Calculated properties

crystal; space group; case; method; remark; result
thermal ALD HfSi (substrate: HfSi(210) with b < c < a, termination: Si, pulse order: HfBr4, SiH3Cl); -; doses: 10 Pa for 2 s then 100 Pa for 10 s, with 5 s purges; a mean-field microkinetic model on RPBE//rev-vdW-DF2 (worse than guessing on published processes); "this model missed its lab check; no growth of HfSi; that may be false, as this functional puts deposition too far uphill"; "net Hf growth per cycle (100 °C) 0.00 atoms/nm²; net Si growth per cycle (100 °C) 0.00 atoms/nm²; net Hf growth per cycle (200 °C) 0.00 atoms/nm²; net Si growth per cycle (200 °C) 0.00 atoms/nm²; net Hf growth per cycle (300 °C) 0.00 atoms/nm²; net Si growth per cycle (300 °C) 0.00 atoms/nm²"
o-HfO2; Pca21, no. 29; Ta(Hf)–H(i) complex, charge -3, spin 1/2, about C1 symmetry, nucleus: Hf with 8 O at 2.03 to 2.61 Å, 3.65 Å from the atom with the most spin; PBEsol on HSE06 geometries; the electron may be partly the host's own; net spin on the atom (in its Voronoi cell) 0.006 electrons
[As(C4H3O6)(OH)]- in aqueous media; -; "trigonal pyramidal, singlet, ligand bound by 1 alcohol O and 1 carboxyl O, protonated at alcohol O; ligand, in any protonation state: L-tartrate"; B3LYP-D4/C-PCM with 12 explicit outer waters; -; "mean bond length from As to the ligand's alcohol O 1.829 Å; mean bond length from As to the ligand's carboxyl O 1.909 Å; mean bond length from As to hydroxide 1.784 Å; number of hydrogen bonds donated to the outer waters 0.00; number of hydrogen bonds accepted from the outer waters 7"
amorphous phase of ZnSnO3; -; reaction Zn-O + H2 → Zn-H + H-O of one molecule with one Zn-O bond, attack at the Zn of one ZnO4 unit, on a typical 1.99 Å bond whose leaving O is shared by 4 Zn at 90°, 109° and 113° to it; r2SCAN+rVV10; "a learned potential made the glass; other bonds change too; reducing the cations instead may be far more favourable; a higher saddle may lie on the way"; zero-point correction to the transition-state energy (relative to the free gas and the empty glass) 0.09 eV